First-principles data

MgPt2Al9 (I41/amd) / r²SCAN / shear modulus 42.4 GPa / Young's modulus 113 GPa / Poisson ratio 0.33 / density 5.46 g/cm³ / hydrostatic bulk modulus 108 GPa / universal anisotropy index 0.03
rhombohedral SrMgZn₁₇ (R3m) / r²SCAN / plasma frequency 4.89 eV / rms Fermi velocity 7.06 ×10⁵ m/s / resistivity times mean free path 15.5 ×10⁻¹⁶ Ω m² / lowest plasma frequency 4.73 eV / highest plasma frequency 4.96 eV / resistivity times mean free path along best axis 15.3 ×10⁻¹⁶ Ω m²